Calculations on CsGaSe3 [Cc] with DFT-PBEsol yield a m_e* of 0.76 mₑ.
With DFT-PBEsol, we obtain for tetragonal beryllium copper titanium selenide (BeCu2TiSe4) [No. 121] a m_e* of 1.68 mₑ.
With PBEsol+D3(BJ)-ATM, we obtain for tetragonal GeSe2 [No. 122] (at 2 gigapascals) (remark: doubtful: it relaxed to a cell whose proportions differ from the given one's by over 8%) a m_e* of 0.34 mₑ.
With DFT-PBEsol, we obtain for monoclinic barium strontium bismuth oxide (BaSrBi4O12) [No. 12] (ε_biax = -0.8% in the (001) plane) a m_e* of 0.40 mₑ.